DFT results

Pd17In4Se4 (I4/m) by r²SCAN -> unscreened plasma frequency 2.26 eV, square root of the mean-square Fermi velocity 2.58 ×10⁵ m/s, ρλ 27.3 ×10⁻¹⁶ Ω m², lowest Drude plasma frequency 2.00 eV, largest principal plasma frequency 2.71 eV, ρ0λ along the best axis 19.7 ×10⁻¹⁶ Ω m²
YMnGe3 (P63/mmc, no. 194) by r²SCAN -> unscreened plasma frequency 3.58 eV, square root of the mean-square Fermi velocity 4.74 ×10⁵ m/s, ρλ 20.5 ×10⁻¹⁶ Ω m², lowest Drude plasma frequency 3.16 eV, largest principal plasma frequency 4.30 eV, ρ0λ along the best axis 14.7 ×10⁻¹⁶ Ω m²